Computed values

With PBE+D3(BJ), we obtain for Cd substituting for In (site 4 of 8) in In8Se7S (space group Pm) (12.5% Cd) a calculated energy gap between occupied and unoccupied states of 0.000 eV.
Calculations on a thin (10-10)-oriented layer of Ru (~7 Å thick) with PBEsol yield a vacuum work function of 5.1 eV.